DFT results

When MoGeSi [P4/mmm] is calculated with r2SCAN, the magnetic moment is 0.00 μB per atom.
We ran r2SCAN on NaMgAs [P4/nmm] and found that its magnetic moment is 0.00 μB per atom.
We ran r2SCAN on CoSc5Nb6O24 [P-1] and found that its magnetic moment is 0.00 μB per atom.
When HfMo [Fd-3m] is calculated with r2SCAN, the magnetic moment is 0.00 μB per atom.
When Ca$_{16}$HfSi$_{7}$O$_{32}$ [Pm] is calculated with PBE0, the magnetic moment is 0.00 μB per atom.
We ran r2SCAN on BaLaPd$_{2}$ [P4/mmm] and found that its magnetic moment is 0.00 μB per atom.
When MgBe$_{3}$O$_{4}$ [Pmn2$_{1}$] is calculated with HSE06, the magnetic moment is 0.00 μB per atom.
We ran r2SCAN+rVV10 on Ca$_{16}$Bi$_{12}$Sc$_{15}$NbS$_{20}$ [R3m] (remark: the magnetic order is undecided) and found that its magnetic moment is 0.03 μB per atom.
When K2Pd3Ge3 [P4/nmm] is calculated with r2SCAN+rVV10, the magnetic moment is 0.00 μB per atom.
When ScZr3C2 [P-3m1] is calculated with r2SCAN, the magnetic moment is 0.00 μB per atom.
When Fe$_{5}$Pt$_{3}$ [Cmmm] is calculated with r2SCAN, the magnetic moment is 2.06 μB per atom.
When LaY$_{7}$N$_{8}$ [Fm$\bar{3}$m] is calculated with r2SCAN, the magnetic moment is 0.00 μB per atom.
We ran r2SCAN+rVV10 on Ba$_{5}$Sc$_{2}$NbO$_{9}$Br$_{2}$ [P4mm] (remark: the magnetic order is undecided) and found that its magnetic moment is 0.04 μB per atom.
We ran r2SCAN on Rb$_{2}$Ba$_{10}$Si$_{4}$O$_{19}$ [P4/m] and found that its magnetic moment is 0.00 μB per atom.
We ran r2SCAN+rVV10 on NaSrGeSe [P$\bar{4}$2m] and found that its magnetic moment is 0.00 μB per atom.
When CdO [Fm-3m] is calculated with r2SCAN, the magnetic moment is 0.00 μB per atom.